First-principles data

A Fe_Ga-V_Ga pair in gallium mononitride (spin state with total moment 5 μB for defect charge -1 and 6 μB for defect charge -2) was studied in DFT-r2SCAN (remark: may be a broken-symmetry spin state; the spin is unsure; this method missed its lab check), where its E(−1/−2) - E_VBM equals 1.53 eV and its E_CBM - E(−1/−2) equals 0.83 eV. A Si_Zr-Si_Zr pair in monoclinic zirconium(IV) oxide (space group No. 14) (charge -1, spin 1/2, about C1 symmetry, nucleus: Zr with 7 O at 2.03 to 2.31 Å, 5.79 Å from the atom with the most spin) was studied in r2SCAN on HSE06 geometries (remark: hardly checked against measurements for such a metal; this charge is never the stable one; the orbital term is left out, and may be large; the isotropic part lacks core polarization; in a test radical the isotropic part was over 25% off the all-electron value), where its Zr-91 spin-dipolar hyperfine constant A_dip (A∥ = A_iso + 2A_dip) equals 0.64 MHz.